| formula | system | functional | remark | relative energy of the upright or heaped isomer with respect to the flat-lying isomer [eV] |
|---|---|---|---|---|
| a 3-atom Sb cluster on Ir(111) | unreacted with the surface | RPBE | the same calculation in r2SCAN+rVV10 missed its lab check | 2.91 |
| Nb_4 on a bare (110)-oriented rutile TiO2 substrate | unreacted on the surface | r2SCAN+rVV10 | this method missed its lab check; rests on an intact structure that is metastable against reacting with the surface; depends on the slab's thickness | 2.25 |
| a 2-atom Bi cluster on 4H-SiC(0001), with one H on each top Si atom | unreacted with the surface | HSE06+D3(BJ)//r2SCAN+rVV10 | the same calculation in r2SCAN+rVV10 missed its lab check | 0.13 |
| a 4-atom Mg cluster on bare β-Mo2N(001) | unreacted with the surface | r2SCAN+rVV10 | this method missed its lab check; a larger cell may hold a lower, longer shape; the slab's magnetism may be an artefact; the heaped form may be barely stable, or a saddle | 2.08 |
| 2-atom Sn cluster on β-Si3N4(10-10) with 4.5 NH2 and 4.5 NH per nm² | unreacted on the surface | HSE06+D3(BJ)//r2SCAN+rVV10 | the same calculation in r2SCAN+rVV10 missed its lab check; may include a change of the surface itself | 0.77 |
| Mn_5 on Ru(0001) with 1 ML of H in fcc hollows | unreacted on the surface | PBEsol | the same calculation in r2SCAN+rVV10 missed its lab check; a larger cell may hold a lower, longer shape; rests on an intact structure that is metastable against reacting with the surface | 0.43 |
| Pt4/Rh(111) | unreacted on the surface | RPBE | the same calculation in r2SCAN+rVV10 missed its lab check; a larger cell may hold a lower, longer shape | 0.78 |
| In_2 cluster on the clean wurtzite ZnO(10-10) surface | unreacted on the surface | HSE06+D3(BJ)//r2SCAN+rVV10 | the same calculation in r2SCAN+rVV10 missed its lab check; the program warned about an electronic state; the heaped form may be barely stable, or a saddle | 1.36 |
| Pt_2 cluster on monolayer MoSe2 | unreacted on the surface | HSE06+D3(BJ)//r2SCAN+rVV10 | the same calculation in r2SCAN+rVV10 missed its lab check; the flat form isn't level | 0.78 |
| Mn3 supported on trimethylsilylated α-cristobalite SiO2(101) with OSiMe3 and OH surface densities of 2.4 and 2.4 nm⁻², respectively | unreacted on the surface | r2SCAN+rVV10 | this method missed its lab check; may include a change of the surface itself; an atom lies within the surface; rests on an intact structure that is metastable against reacting with the surface; its magnetic state differs between methods; the flat form isn't level | -0.51 |
| Zn4/MoS2 monolayer, freestanding, with 1 in 16 top S atoms vacant | unreacted on the surface | HSE06+D3(BJ)//r2SCAN+rVV10 | the same calculation in r2SCAN+rVV10 missed its lab check; the flat form isn't level | -0.18 |
| 4-atom Zn cluster on the clean buckled-dimer Ge(100)-p(2×2) surface | unreacted on the surface | PBEsol | the same calculation in r2SCAN+rVV10 missed its lab check; may include a change of the surface itself | 0.58 |
| Sn cluster with 3 atoms on θ-TaN(0001), the next N sites being fully occupied by NH | unreacted on the surface | RPBE | the same calculation in r2SCAN+rVV10 missed its lab check; an idealized termination | -0.17 |
| a 2-atom Mn cluster on bare Si(100), with buckled dimers (p(2×2)) | unreacted with the surface | HSE06+D3(BJ)//r2SCAN+rVV10 | the same calculation in r2SCAN+rVV10 missed its lab check; may include a change of the surface itself; an atom lies within the surface | 1.02 |
| 3-atom Sb cluster on the bare TiC(100) surface | unreacted on the surface | PBEsol | the same calculation in r2SCAN+rVV10 missed its lab check | 1.49 |
| 5-atom Re cluster on the bare GaAs(110) surface | unreacted on the surface | r2SCAN+rVV10 | this method missed its lab check; rests on an intact structure that is metastable against reacting with the surface; the flat form isn't level | -0.79 |